Task: estimate the r²SCAN+U result for trigonal CuNiGaF6 in P-31c, No. 163.
Answer: electron effective mass mn* (density of states) 0.50 m0, electron effective density of states (Nc) at room temperature 8.8e+18 cm⁻³, energy distance to the next-lowest conduction band with the same spin orientation 0.75 eV, hole effective mass mp* 20 m0, m*_DOS,h 34 m0 and 300 K effective density of valence-band states NV 4.9e+21 cm⁻³